Simulation summary

According to r2SCAN+rVV10, orthorhombic YCuS2 (100) deposited on trigonal Nd2O2Se (01-11) has a work of interfacial separation of 0.869 J m-2, a minimum interfacial distance of 2.21 Å and an interfacial dipole energy of 1.36 eV. According to r2SCAN+rVV10 with HSE06 band edges, R-3m RbTmS2(0001) on P-3m1 La2O3(0001) (remark: 4f levels left out) has a valence-band edge of RbTmS2 above that of La2O3 of 4.14 eV and a conduction-band edge of RbTmS2 above that of La2O3 of 2.04 eV. According to r2SCAN+rVV10, monoclinic Zn2V2O7 (021) deposited on cubic GaSb (110) has a work of interfacial separation of 0.804 J m-2, a minimum interfacial distance of 1.92 Å and an interfacial dipole energy of 1.14 eV. At the r2SCAN+rVV10 with HSE06 band edges level, the cubic CdS (110)/rhombohedral BaTiO3 (11-20) heterojunction shows a valence-band edge of CdS above that of BaTiO3 of 1.36 eV and a conduction-band edge of CdS above that of BaTiO3 of -0.199 eV. At the r2SCAN+rVV10 level, orthorhombic Rb2S5 (001) deposited on hexagonal CdS (10-10) shows a work of interfacial separation of 0.354 J m-2, a minimum interfacial distance of 2.63 Å and an interfacial dipole energy of -1.25 eV. According to r²SCAN, the CoSi2/SiGe (110) contact has an interfacial energy σ of 1.14 J m-2. According to r2SCAN+rVV10, Pm-3m ThTe(110) on Fm-3m TaN(100), fit 2 has a work of interfacial separation of 1.78 J m-2, a minimum interfacial distance of 2.58 Å and a work function of ThTe minus that of TaN of -0.447 eV. According to r2SCAN+rVV10 with HSE06 band edges, the orthorhombic Na2PtO2 (001)/monoclinic SrAl4O7 (001) heterojunction has a valence-band edge of Na2PtO2 above that of SrAl4O7 of 1.47 eV and a conduction-band edge of Na2PtO2 above that of SrAl4O7 of -0.935 eV.